Simulation summary

amorphous InGaZnO4 (cooled at 270 K/ps), Ga atom (bonded to 4 O; 2.73 Å from the defect) at interstitial H (charge -1; as H on metal; nearest metals Zn at 1.7 Å, In at 2.0 Å, Zn at 2.1 Å, Ga at 2.7 Å and Ga at 3.4 Å) by DFT (r2SCAN) (remark: such values missed their lab check; a learned potential made the glass; usually not the lowest form at this charge) => ⁷¹Ga quadrupolar coupling constant C_Q -20.3 MHz, quadrupolar asymmetry parameter η_Q 0.60
amorphous multicomponent oxide with In, Ga and Zn cations in a mole ratio of 3:2:1, Ga atom (with a share of the trapped electrons; neighbours O at 1.88, 1.92 and 1.94 Å; nearest metal In at 2.62 Å; 2.08 Å from the defect) at an O vacancy holding one H (charge -1; as H on metal; the missing O was bonded to 2 In, 1 Ga and 1 Zn; nearest metals Ga at 2.1 Å, In at 2.1 Å, Zn at 2.4 Å, In at 2.5 Å and In at 3.6 Å) by LAK on r2SCAN geometries (remark: such values missed their lab check; a learned potential made the glass; metals trap two of the electrons, and in HSE06 such forms are almost never as stable as charge +1; includes a lasting rearrangement of the glass) => ⁷¹Ga quadrupolar coupling constant C_Q 46.6 MHz, quadrupolar asymmetry parameter η_Q 0.33
Ga2O3 in the amorphous state, Ga atom (bonded to 4 O; 3.18 Å from the defect) at an O vacancy (charge +2; the missing O was bonded to 3 Ga; nearest metals Ga at 2.4 Å, Ga at 2.4 Å, Ga at 3.0 Å, Ga at 3.2 Å and Ga at 3.5 Å) by DFT (r2SCAN) (remark: such values missed their lab check; a learned potential made the glass; includes a lasting rearrangement of the glass) => ⁷¹Ga quadrupolar coupling constant C_Q 17.0 MHz, quadrupolar asymmetry parameter η_Q 0.65
amorphous multicomponent oxide with In, Ga and Zn cations in a mole ratio of 1:1:4, Ga atom (bonded to 4 O; 3.93 Å from the defect) at an O vacancy (charge 0; the missing O was bonded to 1 In, 1 Ga and 1 Zn; nearest metals In at 1.1 Å, Zn at 1.8 Å, Ga at 2.9 Å, Zn at 3.1 Å and Zn at 3.3 Å) by HSE06 on r2SCAN geometries (remark: such values missed their lab check; a learned potential made the glass) => ⁷¹Ga quadrupolar coupling constant C_Q -15.6 MHz
amorphous Ga-Zn oxide (Ga:Zn = 1:5), Ga atom (bonded to 4 O at 1.83 to 1.93 Å), defect-free, quenched sample 1 by r2SCAN with semicore states (remark: such values missed their lab check; a learned potential made the glass; the sign means little, as η is near 1) => ⁷¹Ga quadrupolar coupling constant C_Q 15.0 MHz
amorphous In-Ga-Zn oxide (In:Ga:Zn = 4:2:3), Ga atom (bonded to 4 O; 3.26 Å from the defect) at an O vacancy holding two H (charge +2; as one H on metal and a hydroxyl; the missing O was bonded to 1 In, 1 Ga and 2 Zn; nearest metals Ga at 1.8 Å, Zn at 2.1 Å, In at 2.5 Å, Zn at 2.9 Å and Zn at 3.5 Å) by HSE06 on r2SCAN geometries (remark: such values missed their lab check; a learned potential made the glass) => ⁷¹Ga quadrupolar coupling constant C_Q 13.5 MHz
amorphous multicomponent oxide with In, Ga and Zn cations in a mole ratio of 5:1:6, Ga atom (bonded to 5 O; to 4 O without the defect; 3.81 Å from the defect) at an O vacancy holding two H (charge 0; as two H on metals; the missing O was bonded to 2 In and 1 Ga; nearest metals Ga at 1.8 Å, In at 2.1 Å, Zn at 3.0 Å, In at 3.2 Å and Zn at 3.4 Å) by LAK on r2SCAN geometries (remark: such values missed their lab check; a learned potential made the glass; includes a lasting rearrangement of the glass; the sign means little, as η is near 1) => ⁷¹Ga quadrupolar coupling constant C_Q -6.7 MHz
amorphous multicomponent oxide with In, Ga and Zn cations in a mole ratio of 2:2:1, Ga atom (bonded to 4 O at 1.83 to 1.89 Å), defect-free quenched configuration #1 by DFT (r2SCAN) (remark: such values missed their lab check; a learned potential made the glass) => ⁷¹Ga quadrupolar coupling constant C_Q -7.6 MHz, quadrupolar asymmetry parameter η_Q 0.66
amorphous multicomponent oxide with In, Ga and Zn cations in a mole ratio of 1:3:2, Ga atom (bonded to 5 O at 1.86 to 2.11 Å), defect-free quenched configuration #3 by LAK on r2SCAN geometries (remark: such values missed their lab check; a learned potential made the glass; the sign means little, as η is near 1) => ⁷¹Ga quadrupolar coupling constant C_Q -11.1 MHz
amorphous Ga-Zn oxide (Ga:Zn = 1:1), Ga atom (bonded to 5 O at 1.86 to 2.06 Å), defect-free, quenched sample 2 by DFT (r2SCAN) (remark: such values missed their lab check; a learned potential made the glass) => ⁷¹Ga quadrupolar coupling constant C_Q 24.0 MHz, quadrupolar asymmetry parameter η_Q 0.09
amorphous multicomponent oxide with In, Ga and Zn cations in a mole ratio of 1:1:2, Ga atom (bonded to 5 O; 3.99 Å from the defect) at interstitial H (charge -1; as a hydroxyl; nearest metals Zn at 2.3 Å, Zn at 2.5 Å, Zn at 2.6 Å, In at 2.9 Å and Zn at 2.9 Å) by HSE06 on r2SCAN geometries (remark: such values missed their lab check; a learned potential made the glass; it may ionize in a larger cell; metals trap two of the electrons, and in HSE06 such forms are almost never as stable as charge +1; includes a lasting rearrangement of the glass) => ⁷¹Ga quadrupolar coupling constant C_Q -23.1 MHz
amorphous multicomponent oxide with In, Ga and Zn cations in a mole ratio of 3:1:2, Ga atom (bonded to 4 O; 2.97 Å from the defect) at interstitial H (charge +1; as a hydroxyl; nearest metals Zn at 2.4 Å, In at 2.5 Å, In at 2.7 Å, Ga at 3.0 Å and In at 3.0 Å) by DFT (r2SCAN) (remark: such values missed their lab check; a learned potential made the glass) => ⁷¹Ga quadrupolar coupling constant C_Q -8.7 MHz, quadrupolar asymmetry parameter η_Q 0.68
amorphous multicomponent oxide with In, Ga and Zn cations in a mole ratio of 1:3:6, Ga atom (neighbours O at 1.84, 1.86 and 1.90 Å; H at 1.53 Å; nearest metal Zn at 2.99 Å; 1.53 Å from the defect) at an O vacancy holding two H (charge 0; as two H on metals; the missing O was bonded to 1 In, 1 Ga and 1 Zn; nearest metals Ga at 2.2 Å, Zn at 2.2 Å, In at 2.3 Å, Zn at 3.3 Å and Zn at 3.5 Å) by HSE06 on r2SCAN geometries (remark: such values missed their lab check; a learned potential made the glass) => ⁷¹Ga quadrupolar coupling constant C_Q -29.8 MHz, quadrupolar asymmetry parameter η_Q 0.39
amorphous In-Ga-Zn oxide (In:Ga:Zn = 4:1:1), Ga atom (bonded to 4 O; to 5 O without the defect; 2.00 Å from the defect) at an O vacancy (charge 0; the missing O was bonded to 1 In and 2 Ga; nearest metals Ga at 1.4 Å, In at 1.9 Å, Ga at 2.0 Å, In at 3.5 Å and In at 3.6 Å) by LAK on r2SCAN geometries (remark: such values missed their lab check; a learned potential made the glass; the sign means little, as η is near 1) => ⁷¹Ga quadrupolar coupling constant C_Q -21.1 MHz
amorphous gallium zinc oxide with an atomic Ga:Zn ratio of 5:1, Ga atom (bonded to 4 O; 3.76 Å from the defect) at interstitial H (charge +1; as a hydroxyl; nearest metals Ga at 2.4 Å, Zn at 2.4 Å, Ga at 2.6 Å, Ga at 3.1 Å and Ga at 3.2 Å) by DFT (r2SCAN) (remark: such values missed their lab check; a learned potential made the glass) => ⁷¹Ga quadrupolar coupling constant C_Q 22.4 MHz, quadrupolar asymmetry parameter η_Q 0.79
amorphous indium gallium oxide with an atomic In:Ga ratio of 1:5, Ga atom (bonded to 5 O at 1.81 to 2.09 Å), defect-free quenched configuration #2 by r2SCAN with semicore states (remark: such values missed their lab check; a learned potential made the glass) => ⁷¹Ga quadrupolar coupling constant C_Q -27.4 MHz
amorphous indium gallium oxide with an atomic In:Ga ratio of 1:2, Ga atom (bonded to 5 O; 3.68 Å from the defect) at interstitial H (charge -1; as a hydroxyl; nearest metals In at 2.6 Å, In at 2.7 Å, Ga at 2.9 Å, Ga at 3.0 Å and Ga at 3.2 Å) by HSE06 on r2SCAN geometries (remark: such values missed their lab check; a learned potential made the glass; metals trap two of the electrons, and in HSE06 such forms are almost never as stable as charge +1; includes a lasting rearrangement of the glass) => ⁷¹Ga quadrupolar coupling constant C_Q 15.5 MHz
amorphous multicomponent oxide with In, Ga and Zn cations in a mole ratio of 1:2:1, Ga atom (bonded to 5 O; to 4 O without the defect; 2.06 Å from the defect) at an O vacancy (charge 0; the missing O was bonded to 1 In and 2 Ga; nearest metals In at 1.6 Å, Ga at 1.7 Å, Ga at 2.1 Å, Ga at 3.5 Å and Ga at 3.7 Å) by LAK on r2SCAN geometries (remark: such values missed their lab check; a learned potential made the glass) => ⁷¹Ga quadrupolar coupling constant C_Q 22.2 MHz
amorphous In-Ga-Zn oxide (In:Ga:Zn = 5:1:3), Ga atom (bonded to 4 O at 1.82 to 1.90 Å), defect-free, quenched sample 2 by LAK on r2SCAN geometries (remark: such values missed their lab check; a learned potential made the glass) => ⁷¹Ga quadrupolar coupling constant C_Q 16.8 MHz